| Compound | Space group | System | Theory | Result |
|---|---|---|---|---|
| TiS | P-6m2, hexagonal | Ti-site Pb, 1-in-18 replacement | PBE | lattice constant a 3.303 Å; lattice constant c 3.273 Å; mean distance from the doped site to its 6 nearest neighbours 2.713 Å; change in volume per atom 3.938 % |
| AuCuSn8 | C222, orthorhombic | (100) surface, 6.4 Å thick film | PBEsol | work function 4.12 eV |